Computed values

Compound; Space group; Method; Magnetic moment [μB/atom]
trigonal NaPo6Te2; P-3m1, no. 164; r²SCAN; 0.00
tetragonal LiMnSb; P4/nmm, no. 129; r2SCAN+rVV10; 0.00
rhombohedral CuSc(CN2)2; R-3m, no. 166; r2SCAN+D4; 0.00
cubic CoAlSi; F-43m, no. 216; r²SCAN; 0.00
trigonal Rh2UO6; P-31m, no. 162; r2SCAN+rVV10; 0.00
VO(PO4); P4/nmm; r2SCAN+rVV10; 0.00
orthorhombic Y5Pt4; Pnma, no. 62; r²SCAN; 0.00
tetragonal CsCd2As2; I4/mmm, no. 139; r²SCAN; 0.00
monoclinic ZrICl; P21/m, no. 11; HSE06+D3; 0.00
Ba2ZnP2; Ibam; r2SCAN+rVV10; 0.00
triclinic NaNbBr2Cl6; P-1, no. 2; r2SCAN+rVV10; 0.00
tetragonal WMo2B2; P4/mbm, no. 127; r²SCAN; 0.00
cubic LiPdPtZn; F-43m, no. 216; r²SCAN; 0.00
tetragonal Pt2TeI2; I-4m2, no. 119; r2SCAN+D4; 0.00
orthorhombic LuInGa2O6; Ibca, no. 73; r²SCAN; 0.00
orthorhombic PdAsS; Pca21, no. 29; r²SCAN; 0.00